First-principles data

Task: estimate the ωB97X-D3(BJ) result for gaseous Ti(NMe2)2(OH)2 (name: bis(dimethylamido)dihydroxotitanium).
Answer: largest N–Ti–O bond angle 111 deg and θ_O-Ti-O 113 deg